DFT results

With PBEsol, we obtain for Sr2AsI (R-3m, no. 166) (+3% uniaxial deformation along [1-100], cell otherwise fixed) a strain-induced change in total energy of 5.503 meV/atom and an applied uniaxial stress (σ > 0 for tension) of 1.660 GPa.
With r2SCAN+D3(BJ), we obtain for IO2F (Cc) (+1% biaxial strain in the (010) plane) (remark: doubtful: it relaxed to a cell whose proportions differ from the given one's by over 8%) a strain-induced change in total energy of 0.386 meV/atom and an average of the two in-plane principal stresses (tension taken as positive) of 0.385 GPa.
With PET-OMAD-S (machine-learned potential), we obtain for BeZn3Te4 (R3m) (+4.5% shear strain between [1-100] and [0001]) a strain-induced change in total energy of 3.884 meV/atom and a shear stress σs of 1.059 GPa.
Calculations on BaTaNbO6 (Cm, no. 8) (+0.75% strain applied along the [001] axis) with LDA yield a strain-induced change in total energy of 0.393 meV/atom and an applied uniaxial stress (σ > 0 for tension) of 1.068 GPa.
With PBEsol, we obtain for ScInN2 (P4/nmm) (+1.5% biaxial strain in the (001) plane) a strain-induced change in total energy of 5.131 meV/atom and an average of the two in-plane principal stresses (tension taken as positive) of 4.665 GPa.
With CHGNet 0.3.0 (machine-learned potential), we obtain for In2PbBr2I2 (C2/m, no. 12) ((100) plane strained biaxially by +1.6%) a strain-induced change in total energy of 0.604 meV/atom and an average of the two in-plane principal stresses (tension taken as positive) of 0.145 GPa.
With r²SCAN, we obtain for Mg2Hg2S3Se (R3m, no. 160) ((11-20) plane strained biaxially by -3%) a strain-induced change in total energy of 11.40 meV/atom and an average of the two in-plane principal stresses (tension taken as positive) of -2.384 GPa.
With PBEsol, we obtain for Na2TaBiO6 (R3, no. 146) ((10-10) plane strained biaxially by +1.6%) a strain-induced change in total energy of 4.746 meV/atom and an average of the two in-plane principal stresses (tension taken as positive) of 3.746 GPa.